| Formula | Space group | Theory | Elastic constant C44 [GPa] | Poisson's ratio (Hill average) | Longitudinal speed of sound in a polycrystal [km/s] | Transverse speed of sound in a polycrystal [km/s] | Elastic Debye temperature [K] |
|---|---|---|---|---|---|---|---|
| Zr2Si4C3Ge3 | P3m1 | PET-OMAD-S (machine-learned potential) | 25.12 | 0.381 | 5.720 | 2.505 | 324.9 |
| MgSnP2 | #156 | SevenNet-l3i5 (machine-learned potential) | 19.11 | 0.310 | 4.850 | 2.545 | 286.8 |